Computed values

bare Mo(110) vs. a-SiO₂ (4.1 OH/nm²), initial uptake of Hf(NO3)4 with no inhibitor, partial pressure of the precursor: 10 Pa by transition-state theory on optB88-vdW//r2SCAN+rVV10 (no better than guessing on published processes) (remark: r2SCAN+rVV10 missed its lab check on sticking probabilities; first steps on ideal surfaces, not a film's selectivity; one patch of a glass that a learned potential made; the slab has a lower form; this approach missed its lab check on selectivity; uptake on Mo(110) may be too high) -> log10 of the uptake selectivity for Mo(110) over SiO₂ (ratio of rates) at 250 °C 2.4, log10 of the uptake selectivity for Mo(110) over SiO₂ (ratio of rates) at 350 °C 3.0